{"compound": "tetragonal CrW2 (100)", "space_group": "#139", "system": "t_film = 7.6 Å", "method": "SevenNet-0 (machine-learned potential)", "E_surf [J/m²]": 4.05}
{"compound": "tetragonal Ga3Nb5 (101)", "space_group": "#140", "system": "t_film = 6.8 Å", "method": "HSE06", "remark": "doubtful: it includes the strain energy of another functional's geometry", "E_surf [J/m²]": 2.34}
{"compound": "tetragonal ZnAgAuPt (110)", "space_group": "#99", "system": "t_film = 8.1 Å", "method": "r²SCAN", "E_surf [J/m²]": 1.32}
{"compound": "orthorhombic MoNb5 (010)", "space_group": "#65", "system": "t_film = 20.5 Å", "method": "MACE-MPA-0 (machine-learned potential)", "E_surf [J/m²]": 2.15}
{"compound": "orthorhombic InLuO3 (100)", "space_group": "#62", "system": "t_film = 11.4 Å", "method": "r²SCAN", "E_surf [J/m²]": 1.47}
{"compound": "β-PbO2", "space_group": "P42/mnm", "system": "(110) surface, 3.5 Å film", "method": "optB86b-vdW", "remark": "doubtful: it includes the strain energy of another functional's geometry", "E_surf [J/m²]": 1.21}
{"compound": "rhombohedral Al2HfSc4 (0001)", "space_group": "#166", "system": "t_film = 7.3 Å", "method": "HSE06", "remark": "doubtful: it includes the strain energy of another functional's geometry", "E_surf [J/m²]": 1.29}
{"compound": "trigonal TiHfAsP (11-20)", "space_group": "#164", "system": "t_film = 7.2 Å", "method": "PET-MAD-S 1.6 (machine-learned potential)", "E_surf [J/m²]": 1.76}
{"compound": "rhombohedral Sn4Ni2Pd (10-11)", "space_group": "#166", "system": "t_film = 10.6 Å", "method": "GAM", "remark": "doubtful: it includes the strain energy of another functional's geometry", "E_surf [J/m²]": 0.62}
{"compound": "trigonal Nb2Ta6Ti (11-20)", "space_group": "#164", "system": "t_film = 6.9 Å", "method": "PBEsol", "E_surf [J/m²]": 2.47}
{"compound": "rhombohedral ZnAg2Sr (11-20)", "space_group": "#160", "system": "t_film = 4.5 Å", "method": "LDA", "E_surf [J/m²]": 1.07}
{"compound": "LaZnSi", "space_group": "P63/mmc", "system": "(11-20) surface, 4.2 Å film", "method": "BLYP", "remark": "doubtful: it includes the strain energy of another functional's geometry", "E_surf [J/m²]": 0.99}